DFT results

crystal; symmetry; case; method; remark; result
elemental silicon-I; -; point defect Cd_Si, charge 0, spin 1, about C3v symmetry, nucleus: Si with 4 Si at 2.36 Å, 5.84 Å from the atom with the most spin, mean of 6 alike; HSE06; the ground state is unsure; "site spin magnetisation (Voronoi-cell integration) 0.015 electrons; spin-up minus spin-down s occupation in the atom's PAW sphere 0.001 electrons; atomic p spin population ρ_p (PAW sphere) 0.006 electrons; N_d↑ − N_d↓ in the atom's PAW sphere 0.001 electrons"
4H-carborundum; -; (P_Si + Nᵢ) complex, 4H polytype, charge +1, spin 1/2, on the quasi-cubic site of Si, about C1 symmetry, nucleus: C with 1 P at 1.79 Å and 3 Si at 1.88 to 1.95 Å, 2.7 Å from the atom with the most spin; r²SCAN on HSE06 geometries; -; site spin magnetisation (Voronoi-cell integration) 0.030 electrons
monoclinic hafnium(IV) oxide; P2₁/c, No. 14; point defect Hfᵢ, charge -1, spin 1/2, about C1 symmetry, nucleus: Hf with 7 O at 2.08 to 2.32 Å and 1 Hf at 2.61 Å, 2.61 Å from the atom with the most spin; PBEsol on HSE06 geometries; -; site spin magnetisation (Voronoi-cell integration) 0.090 electrons